Calculated properties

hexagonal Zn$_3$S$_2$Te (P6$_3$mc, hexagonal) by Stillinger-Weber (force field) => Hill-averaged shear modulus G$_H$ 36.93 GPa, VRH Young's modulus 99.25 GPa, C$_{11}$ 188.5 GPa, C$_{12}$ 96.92 GPa, C$_{13}$ 69.07 GPa, C$_{33}$ 131.3 GPa
orthorhombic B$_5$PAs$_2$Sb$_2$ (Imm2, orthorhombic) by HSE06 => theoretical smallest valence-to-conduction band gap at the same k-point 1.063 eV
trigonal CaMg$_5$As$_4$ (P$\bar{3}$m1, trigonal), (11$\bar{2}$0) surface, t$_{film}$ = 6.4 Å by HISS => theoretical bandgap 1.51 eV
tetragonal Zr$_2$Ir$_3$PtSi$_4$ (P$\bar{4}$m2, tetragonal), neutral Ir$_{\mathrm{Zr}}$, periodic cell with 40 atoms by r²SCAN => average nearest-neighbor outward relaxation at the defect site -0.021 Å, max. displacement of host atoms 0.148 Å
orthorhombic Y$_2$ZnAl (Amm2, orthorhombic), neutral V$_{\mathrm{Zn}}$, periodic cell with 24 atoms by r²SCAN => max. displacement of host atoms 0.136 Å
hexagonal V$_2$CSi (P6$_3$/mmc, hexagonal), neutral v$_{\mathrm{Si}}$, periodic cell with 32 atoms by HSE06 => mean density of states in a window of roughly ±0.4 eV centred on E$_F$ 0.386 states/eV per atom
rhombohedral In$_2$BiTe (R$\bar{3}$m, rhombohedral), neutral Bi$_{\mathrm{i}}$, 28-atom supercell, elemental reference states by OFR2 (remark: doubtful: it includes the strain energy of another functional's geometry) => defect formation enthalpy ΔH$_f$ 1.11 eV
trigonal TiPt$_2$SSe$_5$ (P3m1, trigonal) by HSE06+D3(BJ) => mean density of states in a window of roughly ±0.4 eV centred on E$_F$ 0.080 states/eV per atom
MgScZr2 (Pmm2), neutral Mg-on-Zr antisite (next to 4 Mg, 2 Sc and 6 Zr), 32-atom cell, from the pure elements by LDA (remark: doubtful: it includes the strain energy of another functional's geometry) => defect formation enthalpy ΔH$_f$ 0.25 eV
Y2Se2Te (Immm) by PET-OMat-S (machine-learned potential) (remark: without LO-TO splitting) => maximum zone-center phonon frequency (no LO-TO splitting) 187 1/cm
tetragonal InBN$_2$ (I$\bar{4}$2d, tetragonal), (110) surface, t$_{film}$ = 6.3 Å by HSEsol => theoretical bandgap 1.64 eV
orthorhombic Ga$_2$STe$_2$ (Imm2, orthorhombic), (100) surface, t$_{film}$ = 6.2 Å by HSE06 => theoretical bandgap 2.27 eV
HfNbSnS6 (P312), sheet, 1 layer by LDA => mean density of states in a window of roughly ±0.2 eV centred on E$_F$ 0.243 states/eV per atom
orthorhombic titanium(II) telluride (Pnma, orthorhombic), (010) surface, t$_{film}$ = 11.0 Å by r2SCAN+rVV10 => mean density of states in a window of roughly ±0.2 eV centred on E$_F$ 0.630 states/eV per atom
tetragonal BaYMn$_4$P$_4$ (P4/mmm, tetragonal), neutral V$_{\mathrm{P}}$ (4-fold site), periodic cell with 40 atoms by r²SCAN => mean density of states in a window of roughly ±0.4 eV centred on E$_F$ 0.480 states/eV per atom, near-E$_F$ spin polarization 1.67 %, total spin moment m$_s$ of the cell 36.04 μB, largest local magnetic moment (spin contribution) 2.927 μB
V4MoCr3 (Pmmm), neutral V vacancy (next to 4 Cr and 4 Mo), 32-atom cell by r²SCAN => average nearest-neighbor outward relaxation at the defect site -0.070 Å, max. displacement of host atoms 0.113 Å
β-molybdenum diboride (R$\bar{3}$m, rhombohedral) by BEEF-vdW => mean density of states in a window of roughly ±0.4 eV centred on E$_F$ 0.301 states/eV per atom
rhombohedral MgCd$_5$S$_6$ (R3, rhombohedral), neutral V$_{\mathrm{S}}$ (site 3 of 4), 24-atom supercell, elemental reference states by r2SCAN+D3(BJ) => defect formation enthalpy ΔH$_f$ 3.16 eV
PtSn2 (P21/c) by r2SCAN+SOC => mean density of states in a window of roughly ±0.4 eV centred on E$_F$ 0.412 states/eV per atom
tetragonal Sc$_5$FeZn$_4$ (P4/mmm, tetragonal), (110) surface, t$_{film}$ = 9.1 Å by HSE06 (remark: doubtful: it includes the strain energy of another functional's geometry) => E$_{surf}$ 1.24 J m-2
orthorhombic InGeGaTe$_3$ (Fmm2, orthorhombic) by BEEF-vdW => theoretical bandgap 0.00 eV
beta-TeI (C2/m) by rVV10 => theoretical smallest valence-to-conduction band gap at the same k-point 0.751 eV; vs experiment: TeI (α, P-1): optical gap = 1.0 eV (powder, diffuse reflectance)
monoclinic Sc$_3$Hf$_2$NbN$_6$ (C2/m, monoclinic), (010) surface, t$_{film}$ = 4.7 Å by r²SCAN => mean density of states in a window of roughly ±0.2 eV centred on E$_F$ 0.554 states/eV per atom
lonsdaleite germanium by rev-vdW-DF2 => onset energy of strong light absorption (abs. coeff. 10/μm) 1.414 eV, optical reflectance for 589 nm light 48.47 %, 589 nm refractive index 5.110, optical constant k at λ = 589 nm 1.528, 193 nm refractive index 0.838, optical constant k at λ = 193 nm 2.477; vs experiment: Ge (Fd-3m): refractive index = 4.1 (infrared)
CsNaPtAs2 (Cmcm), (100) surface, 6.8 Å film by r2SCAN+D3(BJ) (remark: doubtful: it includes the strain energy of another functional's geometry) => E$_{surf}$ 0.26 J m-2
trigonal MgCd$_4$Zn$_3$O$_8$ (P3m1, trigonal), neutral Zn$_{\mathrm{Cd}}$ (site 2 of 4), 48-atom supercell, elemental reference states by PBEsol => defect formation enthalpy ΔH$_f$ -1.02 eV
rhombohedral KAgF$_6$ (R$\bar{3}$m, rhombohedral), Hg$_{\mathrm{Ag}}$, substitution level 1/4 by PBEsol (remark: doubtful: two programs disagree under PBEsol) => substitution energy E$_{sub}$ 0.58 eV
tetragonal Ga$_7$As$_2$Sb$_5$ (I$\bar{4}$m2, tetragonal), Ge$_{\mathrm{Sb}}$ (site 3 of 3), substitution level 1/10 by HSE06 => theoretical largest E$_g$ near the Fermi energy 0.595 eV, theoretical gap between the highest occupied and lowest unoccupied levels 0.000 eV
orthorhombic CaBi$_2$O$_4$ (Fdd2, orthorhombic), (010) surface, t$_{film}$ = 14.9 Å by HSE06 => ionization potential 5.18 eV
orthorhombic Ti$_4$C$_3$O (Cmmm, orthorhombic), neutral V$_{\mathrm{Ti}}$ (next to 4 C and 2 O), 32-atom supercell, elemental reference states by LDA (remark: doubtful: it includes the strain energy of another functional's geometry) => defect formation enthalpy ΔH$_f$ 5.77 eV
orthorhombic Zr$_3$GaSe (Cmcm, orthorhombic) by MACE-MPA-0 (machine-learned potential) (remark: doubtful: it relaxed to a cell whose proportions differ from the given one's by over 8%) => K$_0$ 107 GPa
monoclinic VMo$_4$ (C2/m, monoclinic), (001) surface, t$_{film}$ = 5.3 Å by PBEsol => work function 3.88 eV